Simulation summary

Calculations on HfTaAg (space group P4/nmm) with PET-OMat-S (machine-learned potential) yield a volume per atom of 19.1 Å³ per atom.
With r2SCAN+SOC, we obtain for a Bi-for-Ge substitution (Bi_{Ge}) in GeSi4C4Sn (space group #8) (1 in 5) (remark: doubtful: it includes the strain energy of another functional's geometry) a substitutional energy of 2.08 eV.
With HISS, we obtain for the (11-20) surface plane of Ti2InN (space group #160) (9.1 Å film) an electron work function of 3.46 eV.
With HISS+SOC, we obtain for a (100) surface slab of SrAu2Al2 (about 9 Å thick (on the ordered crystal's own axes), with Ga for the outermost Al) an electron work function of 3.73 eV.
Calculations on the (110) surface plane of RuPt4Pd (space group #123) (7.7 Å film) with HSE yield an electron work function of 5.49 eV.
Calculations on the (0001) surface of MgNiO3 (space group R-3) (9.0 Å film) with HISS yield an ionization potential (IP) of 9.81 eV.
With HSE, we obtain for the (10-10) surface of Sc2Ni3Si (space group P63/mmc) (4.3 Å film) a theoretical electronic band gap of 0.00 eV.
Calculations on a Pt-for-Ir substitution (Pt_{Ir}) in Mg5IrPd4 (space group #123) (1 in 4) with GGA-PBEsol yield a substitutional energy of -1.25 eV.
With r²SCAN, we obtain for a Hg-for-Na substitution (Hg_{Na}) in NaHF2 (sodium acid fluoride) (space group #58) (1 in 8) a cell spin magnetic moment of 1 μ_B and a largest local magnetic moment (spin contribution) of 0.492 μ_B.
Calculations on Se substituting for C in Ti3ZnCN (space group P-3m1) (1 in 8) with GAM yield a DOS near E_F (about ±0.4 eV) of 0.492 states/eV per atom.
Calculations on a Sn-for-Mg substitution (Sn_{Mg}) in MgLa2CBi (space group #123) (1 in 6) with r²SCAN yield a DOS near E_F (about ±0.4 eV) of 0.400 states/eV per atom.
Calculations on the (10-10) surface plane of Sc3Pd2In3 (space group #189) (19.2 Å film) with OFR2 yield an electron work function of 3.61 eV.
With r²SCAN, we obtain for a neutral Sr vacancy (V_{Sr}) in ordered Sr0.5Ca0.5Ag (space group #51) (32-atom cell) a mean outward relaxation of the nearest neighbours around the defect of -0.006 Å and a maximum host-atom displacement of 0.092 Å.
With optB88-vdW, we obtain for the (11-20) surface plane of TiTaCN (space group #160) (4.6 Å film) (remark: doubtful: it includes the strain energy of another functional's geometry) a γ_surf of 3.42 J/m^2.
With HSE, we obtain for the (110) surface plane of Ru2PtNiAl4 (space group #99) (6.4 Å film) an electron work function of 4.90 eV.
With HSE, we obtain for a Si-for-Ga substitution (Si_{Ga}) (site 6 of 6) in Ga6AlP2As5 (space group #8) (1 in 12) (remark: doubtful) a substitutional energy of 1.86 eV.
With WC, we obtain for the (101) surface of Ti5Rh4Pt (space group P4/mmm) (11.4 Å film) an electron work function of 3.59 eV.
With r2SCAN+SOC, we obtain for the (110) surface of LaPt (space group Fm-3m) (12.6 Å film) a γ_surf of 1.07 J/m^2.
With r²SCAN, we obtain for CdSiSb2 (space group #122) a theoretical minimum direct band gap of 0.568 eV.
Calculations on Sr2Ag2In (space group #127) with GGA-PBEsol yield a c33 of 44.04 GPa, a c44 of 25.43 GPa and a Poisson's ratio from the Hill-averaged bulk and shear moduli of 0.354.
Calculations on AgHg2BSe4 (space group I-4) with PET-MAD-S 1.6 (machine-learned potential) yield an E_f of -0.18 eV/atom.
Calculations on the (100) surface plane of Sc2In3GaN6 (space group #12) (4.8 Å film) with WC (remark: doubtful) yield an electron work function of 3.73 eV.
Calculations on the (110) surface of V9Mo2 (space group C2/m) (11.9 Å film) with r²SCAN yield a γ_surf of 2.97 J/m^2.
With vdW-DF-C09, we obtain for a Sb-for-Te substitution (Sb_{Te}) in Cu3NbSe3Te (space group #160) (1 in 4) a theoretical maximum gap around the Fermi energy of 0.930 eV and a theoretical HOMO-LUMO energy gap ΔE_HL of 0.000 eV.
Calculations on Ba2AgSi (space group #160) with MACE-MPA-0 (machine-learned potential) yield a lowest zone-center optical phonon frequency (negative if imaginary) of 60.94 cm⁻¹.
Calculations on a neutral Cu vacancy in CaMg6Cu6 (space group P6/mmm) (39-atom cell, from the pure elements) with r²SCAN yield an E_f of 0.97 eV.
With PET-MAD-S 1.6 (machine-learned potential), we obtain for In substituting for Al (next to 2 Ni and 6 Ru) in Ru6NiAl7 (space group R-3) (1 in 14) a substitutional energy of 2.00 eV.
With MACE-MPA-0 (machine-learned potential), we obtain for a neutral C vacancy (V_{C}) (site 3 of 3) in Ti6C5F (space group #12) (36-atom cell, from the pure elements) an E_f of 1.45 eV.
Calculations on a P-for-Se substitution (P_{Se}) (site 1 of 2) in Ba2SiSSe3 (space group #11) (4.17% P) with GGA-PBEsol yield a cell spin magnetic moment of 1 μ_B and a largest local magnetic moment (spin contribution) of 0.351 μ_B.
With GGA-PBEsol, we obtain for a Ga-for-Al substitution (Ga_{Al}) in In5Al (space group #69) (1 in 4) a substitutional energy of -0.21 eV.
With r2SCAN+D3(BJ), we obtain for the (11-20) surface plane of BaCaPt2Ga2 (space group #164) (6.6 Å film) (remark: doubtful) a DOS near E_F (about ±0.2 eV) of 0.520 states/eV per atom.
With WC, we obtain for RbCuF3 (rubidium copper trifluoride) (space group #140) a DOS near E_F (about ±0.4 eV) of 0.271 states/eV per atom.